DFT results

amorphous indium zinc oxide with an atomic In:Zn ratio of 5:1, Zn atom (bonded to 4 O; 2.70 Å from the defect) at interstitial H (charge +1; as a hydroxyl; nearest metals In at 2.7 Å, Zn at 2.7 Å, In at 2.8 Å, In at 2.9 Å and In at 3.2 Å) | r2SCAN meta-GGA (remark: not checked against measurements; a learned potential made the glass; includes a lasting rearrangement of the glass; without the cell's charged background, about 0.2 eV higher per unit of positive charge; with the core hole its sign may differ) | ΔEB(Zn 1s, initial state) with respect to the pristine-film Zn average: 0.30 eV | initial-state Zn 1s core-level binding energy shift relative to the same atom in the defect-free structure: 0.25 eV
amorphous indium zinc oxide with an atomic In:Zn ratio of 1:1, Zn atom (bonded to 4 O; 3.99 Å from the defect) at interstitial H (charge -1; as H on metal; nearest metals Zn at 1.6 Å, Zn at 1.6 Å, In at 2.9 Å, In at 2.9 Å and In at 3.2 Å) | r2SCAN meta-GGA (remark: not checked against measurements; a learned potential made the glass; usually not the lowest form at this charge; includes a lasting rearrangement of the glass; without the cell's charged background, about 0.2 eV higher per unit of positive charge; with the core hole its sign may differ) | ΔEB(Zn 1s, initial state) with respect to the pristine-film Zn average: 0.01 eV | initial-state Zn 1s core-level binding energy shift relative to the same atom in the defect-free structure: -0.06 eV
amorphous gallium zinc oxide with an atomic Ga:Zn ratio of 2:1, Zn atom (bonded to 4 O; 1.76 Å from the defect) at an O vacancy (charge +2; the missing O was bonded to 2 Ga and 1 Zn; nearest metals Zn at 1.8 Å, Ga at 2.1 Å, Ga at 2.6 Å, Zn at 3.0 Å and Ga at 3.3 Å) | r2SCAN meta-GGA (remark: not checked against measurements; a learned potential made the glass; without the cell's charged background, about 0.2 eV higher per unit of positive charge; with the core hole its sign may differ) | ΔEB(Zn 1s, initial state) with respect to the pristine-film Zn average: 0.34 eV | initial-state Zn 1s core-level binding energy shift relative to the same atom in the defect-free structure: 0.26 eV
amorphous indium zinc oxide with an atomic In:Zn ratio of 1:5, Zn atom (bonded to 4 O; 1.85 Å from the defect) at an O vacancy (charge +2; the missing O was bonded to 4 Zn; nearest metals Zn at 1.9 Å, Zn at 1.9 Å, Zn at 2.1 Å, Zn at 2.3 Å and Zn at 3.4 Å) | r2SCAN meta-GGA (remark: not checked against measurements; a learned potential made the glass; includes a lasting rearrangement of the glass; without the cell's charged background, about 0.2 eV higher per unit of positive charge; with the core hole its sign may differ) | ΔEB(Zn 1s, initial state) with respect to the pristine-film Zn average: 0.45 eV | initial-state Zn 1s core-level binding energy shift relative to the same atom in the defect-free structure: 0.53 eV
a-InGaZnO (In:Ga:Zn = 2:1:3), Zn atom (bonded to 4 O; 3.33 Å from the defect) at interstitial H (charge +1; as a hydroxyl; nearest metals In at 2.6 Å, Ga at 2.6 Å, In at 2.7 Å, In at 3.1 Å and In at 3.2 Å) | r2SCAN meta-GGA (remark: not checked against measurements; a learned potential made the glass; includes a lasting rearrangement of the glass; without the cell's charged background, about 0.2 eV higher per unit of positive charge; with the core hole its sign may differ) | ΔEB(Zn 1s, initial state) with respect to the pristine-film Zn average: 0.38 eV | initial-state Zn 1s core-level binding energy shift relative to the same atom in the defect-free structure: 0.23 eV
amorphous indium zinc oxide with an atomic In:Zn ratio of 2:1, Zn atom (bonded to 4 O; 1.91 Å from the defect) at an O vacancy (charge 0; the missing O was bonded to 1 In and 3 Zn; nearest metals Zn at 1.9 Å, In at 2.2 Å, Zn at 2.3 Å, Zn at 2.3 Å and In at 3.3 Å) | r2SCAN meta-GGA (remark: not checked against measurements; a learned potential made the glass; includes a lasting rearrangement of the glass; with the core hole its sign may differ) | ΔEB(Zn 1s, initial state) with respect to the pristine-film Zn average: 0.40 eV | initial-state Zn 1s core-level binding energy shift relative to the same atom in the defect-free structure: 0.26 eV
a-InGaZnO (In:Ga:Zn = 10:1:1), Zn atom (bonded to 5 O; to 4 O without the defect; 2.49 Å from the defect) at interstitial H (charge +1; as a hydroxyl; nearest metals Zn at 2.5 Å, In at 2.7 Å, In at 2.8 Å, In at 2.8 Å and In at 3.4 Å) | r2SCAN meta-GGA (remark: not checked against measurements; a learned potential made the glass; without the cell's charged background, about 0.2 eV higher per unit of positive charge; with the core hole its sign may differ) | ΔEB(Zn 1s, initial state) with respect to the pristine-film Zn average: 0.34 eV | initial-state Zn 1s core-level binding energy shift relative to the same atom in the defect-free structure: 0.28 eV
a-InGaZnO (In:Ga:Zn = 1:3:6), Zn atom (bonded to 5 O; 3.71 Å from the defect) at an O vacancy with one H 2.9 Å away (charge -1; as H on metal; the missing O was bonded to 1 Ga and 2 Zn; the metals nearest to the vacant site are Ga at 1.5 Å, Zn at 1.7 Å, Zn at 1.8 Å, Zn at 2.7 Å and Ga at 3.3 Å) | r2SCAN meta-GGA (remark: not checked against measurements; a learned potential made the glass; metals trap two of the electrons, and in HSE06 such forms are almost never as stable as charge +1; without the cell's charged background, about 0.2 eV higher per unit of positive charge; with the core hole its sign may differ) | ΔEB(Zn 1s, initial state) with respect to the pristine-film Zn average: -0.28 eV | initial-state Zn 1s core-level binding energy shift relative to the same atom in the defect-free structure: 0.01 eV
amorphous indium zinc oxide with an atomic In:Zn ratio of 1:2, Zn atom (bonded to 4 O; 3.22 Å from the defect) at an O vacancy (charge 0; the missing O was bonded to 3 Zn; nearest metals Zn at 1.5 Å, Zn at 1.7 Å, Zn at 1.7 Å, Zn at 2.9 Å and Zn at 3.2 Å) | r2SCAN meta-GGA (remark: not checked against measurements; a learned potential made the glass; with the core hole its sign may differ) | ΔEB(Zn 1s, initial state) with respect to the pristine-film Zn average: 0.24 eV | initial-state Zn 1s core-level binding energy shift relative to the same atom in the defect-free structure: -0.06 eV
a-InGaZnO (In:Ga:Zn = 3:2:1), Zn atom (bonded to 5 O; 3.13 Å from the defect) at interstitial H (charge -1; as H on metal; nearest metals In at 1.8 Å, Zn at 2.1 Å, Ga at 2.7 Å, Zn at 3.1 Å and Ga at 3.5 Å) | r2SCAN meta-GGA (remark: not checked against measurements; a learned potential made the glass; usually not the lowest form at this charge; without the cell's charged background, about 0.2 eV higher per unit of positive charge; with the core hole its sign may differ) | ΔEB(Zn 1s, initial state) with respect to the pristine-film Zn average: -0.31 eV | initial-state Zn 1s core-level binding energy shift relative to the same atom in the defect-free structure: -0.09 eV
a-InGaZnO (In:Ga:Zn = 2:1:2), Zn atom (bonded to 4 O; 3.02 Å from the defect) at interstitial H (charge -1; as H on metal; nearest metals Ga at 1.7 Å, In at 1.8 Å, Zn at 3.0 Å, In at 3.0 Å and Zn at 3.1 Å) | r2SCAN meta-GGA (remark: not checked against measurements; a learned potential made the glass; usually not the lowest form at this charge; includes a lasting rearrangement of the glass; without the cell's charged background, about 0.2 eV higher per unit of positive charge; with the core hole its sign may differ) | ΔEB(Zn 1s, initial state) with respect to the pristine-film Zn average: -0.14 eV | initial-state Zn 1s core-level binding energy shift relative to the same atom in the defect-free structure: 0.00 eV
amorphous gallium zinc oxide with an atomic Ga:Zn ratio of 1:2, Zn atom (bonded to 4 O; 2.85 Å from the defect) at interstitial H (charge +1; as a hydroxyl; nearest metals Zn at 2.4 Å, Zn at 2.4 Å, Zn at 2.4 Å, Ga at 2.6 Å and Zn at 2.8 Å) | r2SCAN meta-GGA (remark: not checked against measurements; a learned potential made the glass; includes a lasting rearrangement of the glass; without the cell's charged background, about 0.2 eV higher per unit of positive charge; with the core hole its sign may differ) | ΔEB(Zn 1s, initial state) with respect to the pristine-film Zn average: -0.55 eV | initial-state Zn 1s core-level binding energy shift relative to the same atom in the defect-free structure: 0.18 eV
a-InGaZnO (In:Ga:Zn = 5:1:6), Zn atom (neighbours O at 1.92, 2.02 and 2.04 Å; H at 1.63 Å; nearest metal Zn at 2.91 Å; 1.63 Å from the defect) at interstitial H (charge -1; as H on metal; nearest metals Zn at 1.6 Å, Zn at 1.9 Å, In at 2.0 Å, Zn at 2.2 Å and In at 3.4 Å) | r2SCAN meta-GGA (remark: not checked against measurements; a learned potential made the glass; usually not the lowest form at this charge; without the cell's charged background, about 0.2 eV higher per unit of positive charge; with the core hole its sign may differ) | ΔEB(Zn 1s, initial state) with respect to the pristine-film Zn average: 0.76 eV | initial-state Zn 1s core-level binding energy shift relative to the same atom in the defect-free structure: 0.52 eV
amorphous gallium zinc oxide with an atomic Ga:Zn ratio of 1:1, Zn atom (bonded to 3 O and 1 H; to 4 O without the defect; 1.67 Å from the defect) at interstitial H (charge -1; as H on metal; nearest metals Zn at 1.6 Å, Zn at 1.7 Å, Ga at 2.8 Å, Ga at 3.3 Å and Zn at 3.4 Å) | r2SCAN meta-GGA (remark: not checked against measurements; a learned potential made the glass; usually not the lowest form at this charge; includes a lasting rearrangement of the glass; without the cell's charged background, about 0.2 eV higher per unit of positive charge; with the core hole its sign may differ) | ΔEB(Zn 1s, initial state) with respect to the pristine-film Zn average: 0.79 eV | initial-state Zn 1s core-level binding energy shift relative to the same atom in the defect-free structure: -0.27 eV
a-InGaZnO (In:Ga:Zn = 4:1:1), Zn atom (neighbours O at 1.92, 2.06 and 2.13 Å; H at 1.56 Å; nearest metal Ga at 2.93 Å; 1.56 Å from the defect) at interstitial H (charge -1; as H on metal; nearest metals Zn at 1.6 Å, In at 2.4 Å, Ga at 2.9 Å, In at 3.0 Å and In at 3.0 Å) | r2SCAN meta-GGA (remark: not checked against measurements; a learned potential made the glass; usually not the lowest form at this charge; without the cell's charged background, about 0.2 eV higher per unit of positive charge; with the core hole its sign may differ) | ΔEB(Zn 1s, initial state) with respect to the pristine-film Zn average: 0.28 eV | initial-state Zn 1s core-level binding energy shift relative to the same atom in the defect-free structure: 0.25 eV
amorphous indium zinc oxide with an atomic In:Zn ratio of 1:3, Zn atom (bonded to 4 O; 3.19 Å from the defect) at interstitial H (charge -1; as H on metal; nearest metals Zn at 1.6 Å, Zn at 1.7 Å, Zn at 2.8 Å, Zn at 3.1 Å and Zn at 3.2 Å) | r2SCAN meta-GGA (remark: not checked against measurements; a learned potential made the glass; usually not the lowest form at this charge; includes a lasting rearrangement of the glass; without the cell's charged background, about 0.2 eV higher per unit of positive charge; with the core hole its sign may differ) | ΔEB(Zn 1s, initial state) with respect to the pristine-film Zn average: 0.16 eV | initial-state Zn 1s core-level binding energy shift relative to the same atom in the defect-free structure: 0.33 eV